{"compound": "tetragonal Pt7InBi2P2", "space_group": "I4/mmm", "method": "r2SCAN", "ρλ along the worst axis [×10⁻¹⁶ Ω m²]": 59.7}
{"compound": "rhombohedral LaY2Cu2Ga2", "space_group": "R-3m", "method": "r2SCAN", "N(EF) [per eV per atom]": 0.39}
{"compound": "orthorhombic Sr2Ni2Ag", "space_group": "Immm", "method": "r2SCAN", "ρλ along the worst axis [×10⁻¹⁶ Ω m²]": 27.4}
{"compound": "monoclinic La2IrSn3", "space_group": "Cm", "method": "r2SCAN", "single-crystal elastic constant C44 [GPa]": 32.0, "single-crystal elastic constant C55 [GPa]": 19.3, "single-crystal elastic constant C66 [GPa]": 30.7, "single-crystal elastic constant C15 [GPa]": -5.8, "single-crystal elastic constant C25 [GPa]": 9.5, "single-crystal elastic constant C35 [GPa]": -2.5}
{"compound": "orthorhombic LaMg5Ag2", "space_group": "Immm", "method": "r2SCAN", "formation energy from the elements [eV/atom]": -0.2}
{"compound": "Nb3TeS", "space_group": "P21/m", "method": "r2SCAN", "4d-projected local density of states at the Fermi level per eV per niobium atom": 0.80, "5s-projected local density of states at the Fermi level per eV per tellurium atom": 0.014, "5p-projected local density of states at the Fermi level per eV per tellurium atom": 0.12, "3p-projected local density of states at the Fermi level per eV per sulfur atom": 0.11}
{"compound": "Sc2RhGa2", "space_group": "P4/mbm", "method": "r2SCAN", "electron occupation of the 4p subshell per gallium atom": 2.5, "barycentre of the filled part of the Ga 4p band referenced to the Fermi energy [eV]": -2.26}
{"compound": "orthorhombic KCuPu2Te4", "space_group": "Cmcm", "method": "r²SCAN+rVV10 shifted to the HSE06 gap", "static index of refraction (electronic only)": 2.89, "optical dielectric constant": 8.37, "refractive index at a wavelength of 589 nm": 2.96, "birefringence Δn at long wavelengths": 0.206, "birefringence Δn at 589 nm": 0.160, "direct absorption edge (α = 1 μm⁻¹) [eV]": 1.46}
{"compound": "monoclinic BaNb3Te3", "space_group": "P21/m", "method": "r²SCAN+rVV10", "density of states at the Fermi level with spin-orbit coupling [per eV per atom]": 0.39}
{"compound": "CsRbCuAs", "space_group": "Ama2", "method": "HSE06", "calculated lowest direct bandgap [eV]": 1.79, "bandgap calculated with spin–orbit coupling (SOC) [eV]": 1.78}
{"compound": "triclinic C6H12CaO14P2", "space_group": "P-1", "method": "r²SCAN+rVV10", "shortest H–O bond length [Å]": 0.97, "shortest H–C bond length [Å]": 1.08, "shortest C–O bond length [Å]": 1.24, "smallest carbon–carbon separation d_min [Å]": 1.33, "shortest P–O bond length [Å]": 1.48, "shortest Ca–O bond length [Å]": 2.25}
{"compound": "monoclinic RbTiI3", "space_group": "C2/m", "method": "r²SCAN+U+rVV10", "formation energy from the elements [eV/atom]": -1.3}
{"compound": "Cs3CePu2Te6", "space_group": "C2/m", "method": "r²SCAN+rVV10", "valence band edge splitting ΔEv between spin channels [eV]": 0.83, "energy of the other spin channel's band edge above the conduction band minimum [eV]": 0.95}
{"compound": "hexagonal BaNi5", "space_group": "P6/mmm", "method": "r2SCAN", "unscreened intraband plasma energy [eV]": 3.77, "minimum Drude plasma frequency over polarization directions [eV]": 3.60, "lowest plasmon frequency [eV]": 16.92, "Q_LSP (−ε′/ε″) at 633 nm": 0.29, "solar absorptivity of the opaque material [%]": 40, "luminous transmittance T_lum for a 10 nm thin film [%]": 25}
{"compound": "orthorhombic Ca3ScTe4", "space_group": "Cmmm", "method": "r²SCAN+rVV10", "single-crystal elastic constant C44 [GPa]": 22.0, "single-crystal elastic constant C55 [GPa]": 50.4, "single-crystal elastic constant C66 [GPa]": 22.3}
{"compound": "orthorhombic Nb12PtGa3", "space_group": "Pmmm", "method": "r2SCAN", "4d-projected local density of states at the Fermi level per eV per niobium atom": 1.27, "5d-projected local density of states at the Fermi level per eV per platinum atom": 0.37, "4s-projected local density of states at the Fermi level per eV per gallium atom": 0.041, "4p-projected local density of states at the Fermi level per eV per gallium atom": 0.32}
{"compound": "AgCu2PS4", "space_group": "I-42m", "method": "r²SCAN+SOC", "valence-band spin splitting Δv [meV]": 0.00, "valence-band linear Rashba/Dresselhaus spin-splitting coefficient [eV Å]": 0.12, "conduction-band spin splitting [meV]": 0.00}
{"compound": "Ca2VO4Br", "space_group": "Pbcm", "method": "r2SCAN", "abs(CQ) for Br [MHz]": 49.0, "maximum bromine nuclear quadrupole resonance (NQR) frequency [MHz]": 27.7}
{"compound": "Sc2Ru3Sn", "space_group": "P-3m1", "method": "r2SCAN", "⟨V_Bader⟩(Sc) [Å^3]": 9.8, "⟨V_Bader⟩(Ru) [Å^3]": 20.3, "⟨V_Bader⟩(Sn) [Å^3]": 17.0}
{"compound": "tetragonal LaAg2Al4Si", "space_group": "P4/nmm", "method": "r2SCAN", "imaginary part of the interband dielectric function at 3 eV": 22, "imaginary part of the interband dielectric function at 5 eV": 6.0}
{"compound": "orthorhombic Ti2MnCo3", "space_group": "Cmmm", "method": "r2SCAN", "shortest Ti–Co bond length [Å]": 2.52, "shortest Mn–Co bond length [Å]": 2.55}
{"compound": "C14H26Cu2N4O10", "space_group": "P-1", "method": "r²SCAN+rVV10", "spontaneous magnetization [T]": 0.047}
{"compound": "tetragonal Rb6Au4F", "space_group": "P4/mnc", "method": "r2SCAN", "Vzz(F) [×10²¹ V/m²]": -0.87, "(Vxx − Vyy)/Vzz at the F site": 0.00}
{"compound": "Ca2Zn2Sn", "space_group": "Immm", "method": "r2SCAN", "σ_abs/V for a small spherical nanoparticle in water at λ = 400–700 nm [μm²/μm³]": 18, "σ_abs/V for a small spherical nanoparticle in water at λ = 700–1350 nm [μm²/μm³]": 4.1}
{"compound": "tetragonal Ca2Ge7O16", "space_group": "P-4b2", "method": "r2SCAN", "K/G": 3.51, "longitudinal elastic wave velocity (vl) [km s⁻¹]": 6.06, "shear wave velocity [km s⁻¹]": 2.75, "average sound velocity [km s⁻¹]": 3.11, "Debye temperature θD [K]": 404, "minimum lattice contribution to the thermal conductivity [W/(m K)]": 1.2}
{"compound": "monoclinic Na2ZnSnO4", "space_group": "P2/m", "method": "r2SCAN", "calculated lowest direct bandgap [eV]": 2.28, "bandgap calculated with spin–orbit coupling (SOC) [eV]": 2.27}
{"compound": "monoclinic C13H16O3Si", "space_group": "Cc", "method": "r²SCAN+rVV10", "hole effective mass mh* at 3° from [100] [m_0]": 13, "hole eff. mass (3° from ab-plane normal) [m_0]": 35, "b-axis hole mass mh,b [m_0]": 45}
{"compound": "monoclinic Sr5Cu", "space_group": "Cm", "method": "r2SCAN", "ρλ along the worst axis [×10⁻¹⁶ Ω m²]": 92.1, "degree of spin polarization of the current [%]": 5}
{"compound": "monoclinic TlCr3S5", "space_group": "C2/m", "method": "r2SCAN", "total magnetic moment per atom [μ_B/atom]": 0.0}
{"compound": "Pd2GaTe3", "space_group": "P-3m1", "method": "HSE06", "bandgap calculated with spin–orbit coupling (SOC) [eV]": 0.00}
{"compound": "hexagonal Hf4Al3", "space_group": "P6/mmm", "method": "r2SCAN", "Drude plasma energy ħΩ_p [eV]": 3.57, "Fermi velocity vF (rms) [×10⁵ m/s]": 5.30, "product of electrical resistivity ρ and carrier mean free path λ [×10⁻¹⁶ Ω m²]": 21.6, "lowest plasma frequency ωp [eV]": 2.82, "maximum plasma frequency [eV]": 4.72, "resistivity–mean free path product along the best axis [×10⁻¹⁶ Ω m²]": 12.5}
{"compound": "Ba2Pd4AlSn", "space_group": "P-3m1", "method": "r2SCAN", "single-crystal elastic constant C11 [GPa]": 112, "single-crystal elastic constant C12 [GPa]": 56.5, "single-crystal elastic constant C13 [GPa]": 32.1, "single-crystal elastic constant C33 [GPa]": 80.0, "single-crystal elastic constant C44 [GPa]": 13.5, "single-crystal elastic constant C14 [GPa]": -0.6}